First-principles data

| Formula | Space group | Method | Remark | Result | measured |
|---|---|---|---|---|---|
| (01$\bar{1}$2) RbSiF$_{5}$ surface | P$\bar{3}$m1 | r²SCAN+rVV10 | - | specific surface energy 0.20 J/m^2 | - |
| Mg$_{6}$V$_{2}$O$_{9}$ | P$\bar{3}$1m | HSE06 | the magnetic order is undecided | magnetic moment 0.00 Bohr magnetons per atom | - |
| (0001) W$_{2}$Pt$_{2}$C surface | R$\bar{3}$m | r2SCAN | - | specific surface energy 1.72 J/m^2 | - |
| KBaNiUO$_{6}$ | P4/nmm | r2SCAN | - | shear modulus of elasticity 63 GPa; elastic modulus (E) 159 GPa | - |
| Ge$_{3}$Ir$_{2}$S$_{3}$ | R$\bar{3}$ | r2SCAN | - | magnetic moment 0.00 Bohr magnetons per atom | - |
| FeAs3 | P21/c | r2SCAN | - | formation enthalpy -0.06 eV/atom | - |
| pyrochlore cadmium pyrotantalate | - | HSE06 | - | calculated bandgap 3.64 eV | band gap = 3.35 eV |
| Ru2HfGa | Fm-3m | r2SCAN | - | crystal density 12.34 g/cm³; energy above the lowest-energy combination of other phases 17 meV per atom; cohesive energy 6.09 eV/atom; electronic density of states at the Fermi level N(E$_{F}$) 0.88 per eV per atom | - |